DFT results

Compound & Symmetry & System & expt. & Functional & Remark & Calculated VBM–CBM gap [eV] \\
\hline
RuNi₂Cu₂ & R3̄m & - & - & r²SCAN+SOC & - & 0.00 \\
NiAu₅ & C2/m & (100) facet, slab thickness = 17.5 Å & - & HSEsol & - & 0.00 \\
Hf₄MnRh₃ & P4/mmm & (110) facet, slab thickness = 4.5 Å & - & GGA-PBEsol & - & 0.00 \\
Cd₅SSe₄ & I4̄ & (100) facet, slab thickness = 9.5 Å & - & GGA-PBEsol & - & 0.89 \\
HfTi₂Te₆ & P3̄1m & - & - & HSEsol & - & 0.00 \\
La₂AsP & P4/mmm & - & - & HSE & doubtful: the gap is so narrow that the bands may be crossed or inverted & 0.08 \\
Ag₃In₂Sb₂ & P1̄ & - & - & GGA-PBEsol & - & 0.00 \\
Ti₂Al & P6₃/mmc & - & - & LDA & - & 0.00 \\
HfTa2TiSe8 & Cm & sheet, 2 layers & - & HSE06+D3(BJ) & - & 0.00 \\
YCuOSe & P4/nmm & (100) surface, 5.8 Å film & bulk YCuOSe (P4/nmm): optical gap = 2.58 eV (polycrystal, bulk) & HSE & - & 1.22 \\
Hf₂Co₂Zn & Immm & (010) facet, slab thickness = 10.3 Å & - & HSE12 & - & 0.00 \\
HfTa₂Nb₂ & - & slab cut parallel to the (0001) plane, around 10 Å in thickness, indices relative to the ordered structure's axes, outermost Ta exchanged for Mo & - & HSE & - & 0.00 \\